According to r2SCAN meta-GGA, ordered ZrW0.5Mo1.5 [R-3m, #166] has a volume of 18.3 A^3/atom.
According to r2SCAN+rVV10, TcTl2I4Cl2 [C2/m, #12] has a calculated min. direct gap of 1.02 eV and a calculated electronic band gap Eg with SOC included of 0.94 eV.
According to r2SCAN meta-GGA, RuCo3Hf2 [R-3m, #166] has a real part of the dielectric constant at a wavelength of 633 nm of 1.7 and an ε2 at 633 nm of 31.
According to r2SCAN meta-GGA, Ba2SrPt [Pnna] has an E_f of -0.58 eV atom⁻¹.
At the r2SCAN meta-GGA level, SrNi4P2 [Cmmm] shows a width of the hyperbolic region of 0.00 eV and an interband ε2 averaged over 800–2500 nm of 26.
At the r2SCAN meta-GGA level, Ba2PtO8H8 [Pbca, #61] shows a volume of 10.2 A^3/atom.
At the r2SCAN+U level, Na3TiV2O6 [C2/m] shows a net magnetic moment μ of 0.00 Bohr magnetons per atom.
At the r2SCAN+SOC level, Zn2MgO3 [Cc, #9] shows a spin-orbit-induced spin splitting in the valence band of 0.00 meV and a spin-orbit-induced spin splitting in the conduction band of 0.00 meV.
According to r2SCAN meta-GGA, Pd8SbAs2 [C2/m, #12] has an imaginary part of the interband dielectric function at 0.5 eV of 60, an imaginary part of the interband dielectric function at 0.75 eV of 48, an imaginary part of the interband dielectric function at 1 eV of 37, an imaginary part of the interband dielectric function at 1.25 eV of 28, an imaginary part of the interband dielectric function at 1.5 eV of 26 and an imaginary part of the interband dielectric function at 2 eV of 16.
At the r2SCAN meta-GGA level, Cr3NiNa4Se8 [R-3m, #166] shows an E_f of -0.98 eV atom⁻¹.
According to r2SCAN+rVV10, Sr2HfCl8 [C2/m] has a shortest Hf–Cl distance of 2.41 Å and a shortest Sr–Cl distance of 2.88 Å.
At the r2SCAN meta-GGA level, Ba2InZrO6 [P4/mmm] shows an unscreened free-carrier plasma energy ħω_p of 1.94 eV, a smallest principal value of unscreened ħω_p of 1.85 eV, a lowest plasmon frequency of 1.55 eV, a width of the transparency window above the plasmon of 3.86 eV, a solar absorptance αs (opaque) of 77 % and a daylight transmittance of a 10 nm film of 98 %.
According to r2SCAN+U, UCmO4 [R-3m, #166] has an effective mass of electrons in the (001) plane of 7.1 mₑ and an electron effective mass along [001] of 13 mₑ.
At the r2SCAN meta-GGA level, Sc6Si2BiSe3 [C2/m, #12] shows a DOS at EF with SOC of 0.25 per eV per atom.
At the r2SCAN meta-GGA level, GaLa4N2 [Cmcm, #63] shows an average Bader volume of La of 24.4 Å³, an average Bader volume of Ga of 34.4 Å³ and an average Bader volume of N of 17.2 Å³.
At the r2SCAN meta-GGA level, AuPdMn [Cm, #8] shows a net magnetic moment μ of 0.00 Bohr magnetons per atom.